First-principles data

Within G0W0@r2SCAN, Bi2O3F (space group Pn-3m) is found to have a G0W0/r2SCAN relative band narrowing at EF of 4 %, an occupied band width W_occ (G0W0 starting from r²SCAN) of 11.16 eV and a G_0W_0(r²SCAN) QP spectral weight Z at the Fermi energy of 0.56. Within G0W0@r2SCAN, Ba2HgSbO6 (space group Fm-3m) is found to have a G0W0/r2SCAN relative band narrowing at EF of -11 %, an occupied band width W_occ (G0W0 starting from r²SCAN) of 6.89 eV and a G_0W_0(r²SCAN) QP spectral weight Z at the Fermi energy of 0.57. Ca4N2F (space group P4/mmm) was studied in G0W0@r2SCAN, where its G0W0/r2SCAN relative band narrowing at EF equals -6 %, its occupied band width W_occ (G0W0 starting from r²SCAN) equals 3.07 eV and its G_0W_0(r²SCAN) QP spectral weight Z at the Fermi energy equals 0.58. TlBa2PbO6 (space group C2/m) was studied in G0W0@r2SCAN, where its G0W0/r2SCAN relative band narrowing at EF equals -3 %, its occupied band width W_occ (G0W0 starting from r²SCAN) equals 8.75 eV and its G_0W_0(r²SCAN) QP spectral weight Z at the Fermi energy equals 0.54.